First-principles data

gas-phase reaction between MoOCl3 and BH3 yielding the addition product MoH(BH2O)Cl3 by ωB97M-V//ωB97X-D3(BJ) -> κ_Eckart (highest TS, 100 °C) 1, κ_Eckart (highest TS, 200 °C) 1, κ_Eckart (highest TS, 300 °C) 1, κ_Eckart (highest TS, 400 °C) 1
gas-phase reaction MoCp2 + SiH3OH → MoH(OSiH3)Cp2, second reactant: a molecular model of a lone silanol, in its smallest model; surface modeled: silica by ωB97M-V//ωB97X-D3(BJ) -> Eckart transmission coefficient at 100 °C for the highest-energy transition state of the singlet path 3.2, Eckart transmission coefficient at 200 °C for the highest-energy transition state of the singlet path 2, Eckart transmission coefficient at 300 °C for the highest-energy transition state of the singlet path 1.6, Eckart transmission coefficient at 400 °C for the highest-energy transition state of the singlet path 1.4
gas-phase reaction HfCpCl3 + C6H5OH → Hf(OC6H5)Cl3 + CpH, second reactant: a molecular model of a phenolic hydroxyl; surface modeled: an oxidised carbon mask, or a resist by ωB97M-V//ωB97X-D3(BJ) -> κ_Eckart (highest TS, 100 °C) 2.4, κ_Eckart (highest TS, 200 °C) 1.7, κ_Eckart (highest TS, 300 °C) 1.4, κ_Eckart (highest TS, 400 °C) 1.3
gas-phase oxidative addition Mo(CH2CHCH2)Cp(CO) + CH3CH2I → Mo(CH2CHCH2)(C2H5)CpI(CO) by ωB97M-V//ωB97X-D3(BJ) -> κ_Eckart (highest TS, 100 °C) 1.2, κ_Eckart (highest TS, 200 °C) 1.1, κ_Eckart (highest TS, 300 °C) 1.1, κ_Eckart (highest TS, 400 °C) 1
gas-phase silyl group transfer between Pt(CH2CHCH2)2 and Si2H6 producing Pt(CH2CHCH2)(SiH3) and SiH3CH2CHCH2 by ωB97M-V//ωB97X-D3(BJ) -> κ_Eckart (highest TS, 100 °C) 1, κ_Eckart (highest TS, 200 °C) 1, κ_Eckart (highest TS, 300 °C) 1, κ_Eckart (highest TS, 400 °C) 1
gas-phase ligand-exchange reaction Rh(CH2CHCH2)(CO)2 + Si2H6 → RhH(CO)2 + CH2CHCH2SiH2SiH3 by ωB97M-V//ωB97X-D3(BJ) -> κ_Eckart (highest TS, 100 °C) 1, κ_Eckart (highest TS, 200 °C) 1, κ_Eckart (highest TS, 300 °C) 1, κ_Eckart (highest TS, 400 °C) 1
the gas-phase ligand exchange MoF6 + Zn(C2H5)2 → Mo(C2H5)F5 + Zn(C2H5)F by ωB97M-V//ωB97X-D3(BJ) -> κ_Eckart (highest TS, 100 °C) 1, κ_Eckart (highest TS, 200 °C) 1, κ_Eckart (highest TS, 300 °C) 1, κ_Eckart (highest TS, 400 °C) 1
gas-phase reaction between MoO2I2 and SiH2Cl2 yielding the addition product MoO(SiH2ClO)ClI2 by ωB97M-V//ωB97X-D3(BJ) -> κ_Eckart (highest TS, 100 °C) 1, κ_Eckart (highest TS, 200 °C) 1, κ_Eckart (highest TS, 300 °C) 1, κ_Eckart (highest TS, 400 °C) 1